Al(dmap)I2 adsorbed on Al-terminated θ-CuAl2(001), dmap: 1-dimethylamino-2-propoxide by rev-vdW-DF2 (remark: this method missed its lab check; some starts fell apart, so it may be short-lived) => chemisorption or physisorption energy (negative if bound) -2.15 eV, formation energy (against Al(s), CH4(g), H2O(g), NH3(g), HI(g) and H2(g)) -1.37 eV
normal-density amorphous SiO$_{2}$ generated by bond switching, reaction Si-O + NH3 → Si-NH2 + H-O of one molecule with one Si-O bond, attack on the Si of an SiO4 unit at one 1.63 Å bond chosen for a low saddle point, leaving O shared by 2 Si with a bridging angle of 133° by rev-vdW-DF2 on r²SCAN+rVV10 geometries (remark: the same calculation in r2SCAN+rVV10 missed its lab check on reaction energies; the glass is a bond-switching model) => reaction energy relative to the gas-phase molecule and the pristine glass (negative = exothermic) 0.14 eV
otherwise Cl-terminated Si(001)-(2×1) with rebonded SB steps, reaction Cl* + H* → HCl(g) (recombinative desorption) at two neighbouring rebonded atoms at a step's foot (Si-Cl and Si-H), in-plane supercell area 4.73 nm² by r²SCAN+rVV10 (remark: the saddle may be that of another motion) => TS distance between the Cl and H atoms that become bonded 1.29 angstrom, transition-state interatomic distance of the Si–H bond broken in the reaction 3.76 angstrom, transition-state interatomic distance of the Si–Cl bond broken in the reaction 2.54 angstrom, lower limit of the transition-state imaginary frequency 257 cm^-1
Ru [Fm$\bar{3}$m], coherent (111) twin boundary, 3% out-of-plane tensile strain, with work against the resulting constant stress counted in the energy by RPBE on r²SCAN geometries (remark: not checked against measurements) => fault energy per unit area -148 mJ/m²
a-HfO$_{2}$ with a surface OH coverage of 6.7 per nm², reaction O-H* + Ru(tmm)(CO)3 → O-Ru(CO)3(tmm·H)* (Ru(tmm)(CO)3 = tricarbonyl(trimethylenemethane)ruthenium) at a full inhibitor layer of 3-hexyne (bound by hexyne + H* → C6H11*; 2.5 per nm²), less one molecule per cell,, in-plane cell area 1.19 nm² by r²SCAN+rVV10 (remark: not checked against measurements; one patch of a glass that a learned potential made) => reaction energy from the separated reactants to the adsorbed products -0.23 eV
solid Ga(iPr-guan)3, molecular solid, P$\bar{1}$, 2 f.u. per primitive cell, assumed isostructural with the indium analogue by rev-vdW-DF2 (remark: this method missed its lab check on differences between like compounds; this functional's sublimation energies depend on the pseudopotentials) => static-lattice sublimation energy 150.8 kJ mol⁻¹, Δ$_{sub}$H at 298 K (approximated by static Δ$_{sub}$E − 2RT) 145.8 kJ mol⁻¹, cohesive energy of the crystal relative to unrelaxed molecules 157.8 kJ mol⁻¹, conformational energy change from the in-crystal to the relaxed gas-phase geometry -7.0 kJ mol⁻¹
amorphous InGaZnO4 of low density (5.53 g/cm³), In atom (bonded to 5 O; 3.53 Å from the defect) at an O vacancy holding one H (charge -1; as H on metal; the missing O was bonded to 1 Ga and 2 Zn; nearest metals Ga at 1.8 Å, Zn at 2.1 Å, Zn at 2.6 Å, In at 2.9 Å and Ga at 3.1 Å) by r²SCAN (remark: such values missed their lab check, which had only other elements; a learned potential made the glass; the structure isn't a minimum in HSE06; it may ionize in a larger cell; metals trap two of the electrons, and in HSE06 such forms are almost never as stable as charge +1; includes a lasting rearrangement of the glass) => ¹¹⁵In C_Q -224 MHz, quadrupole asymmetry parameter η 0.54
splitting of CHNH$_{2}$* into NH$_{2}$* and CH* on the NiSi$_{2}$(111) surface with silicon as the outermost layer by RPBE//rev-vdW-DF2 (remark: not checked against measurements) => reaction energy for separately adsorbed reactants and products -0.37 eV
L12 Pt$_{3}$Sn [Pm$\bar{3}$m], structure optimized with r2SCAN by LAK + Boltzmann transport with a constant mean free path (remark: not checked against measurements; the lattice has imaginary phonons at 295 K in one or more functionals) => three-axis-averaged transverse orbital Δρ/ρ(0) at Bℓ = 100 T nm (ℓ the mean free path) 0.87 %, three-axis-averaged transverse orbital Δρ/ρ(0) at Bℓ = 1000 T nm (ℓ the mean free path) 42 %, longitudinal orbital MR (three-axis average, field × mean free path = 100 T nm) 0.089 %, longitudinal orbital MR (three-axis average, field × mean free path = 1000 T nm) 1.4 %
NH$_{2}$NH* dissociation to NH$_{2}$N* + H* at the (110) surface of molybdenum by optB88-vdW//rev-vdW-DF2 (remark: not checked against measurements) => reaction energy for separately adsorbed reactants and products -0.62 eV
Hf(C$_{2}$O$_{4}$)(H$_{2}$O)$_{6}$²⁺ (aq), square antiprismatic, singlet, ligand bound by 2 carboxyl O; ligand, in any protonation state: oxalate by ωB97M-V/SMD//B3LYP-D4 with no outer waters => highest occupied MO energy -10.344 eV, E(LUMO) (may correspond to a diffuse state) 0.325 eV, continuum solvation energy -1172.7 kJ mol⁻¹, electric dipole moment μ (centre-of-mass origin) 31.44 D
the gas-phase dissociation Ru(allyl)Cl(CO)2 → Ru(allyl)Cl(CO) + CO by r²SCAN-D4//ωB97X-D3(BJ) (remark: not checked against measurements) => bond dissociation energy at 0 K 1.34 eV